Compound  Space group  System  Functional  Remark  Result  experimental value
Hf₀.₅Zr₀.₅O₂ (Pca2₁)  -  (011) epitaxial film, -1% biaxial strain, alloy modeled by one Hf₁₆Zr₁₆O₆₄ SQS  r²SCAN+rVV10  not checked against measurements  lattice parameter a 5.198 Å; cell parameter b 5.042 Å; c-axis length 5.058 Å  -
Ti₂Rh  I4/mmm, tetragonal  -  r2SCAN  -  lattice parameter a 3.0495 Å; unit cell dimension c 9.8109 Å  a = 3.078, c = 9.882 Å (MoSi2 type)